reaction Mo(N(CH3)2)4(g) + 8/3 AlH3(N(CH3)3)(g) → Mo(s) + 8/3 AlH2(N(CH3)2)(g) + 8/3 N(CH3)3(g) + HN(CH3)2(g) + 1/2 H2(g) + 1/6 N2(g) + 2/3 CH4(g) | rev-vdW-DF2 (remark: this method missed its lab check, putting depositions too far uphill) | reaction energy without zero-point or thermal corrections: -0.65 eV | reaction free energy at 200 °C with each gas at 1 bar: -3.57 eV | reaction free energy at 300 °C with each gas at 1 bar: -4.15 eV | reaction free energy at 400 °C with each gas at 1 bar: -4.72 eV
reaction Ru(dmbd)(CO)3(g) + 2 CH3CH(CH3)OH(g) → Ru(s) + 2 CH3C(CH3)O(g) + 2 CH3CCH(g) + 3 HCHO(g), dmbd: 2,3-dimethylbutadiene | rev-vdW-DF2 (remark: this method missed its lab check, putting depositions too far uphill) | reaction energy without zero-point or thermal corrections: 6.95 eV | reaction free energy at 200 °C with each gas at 1 bar: 3.19 eV | reaction free energy at 300 °C with each gas at 1 bar: 2.52 eV | reaction free energy at 400 °C with each gas at 1 bar: 1.85 eV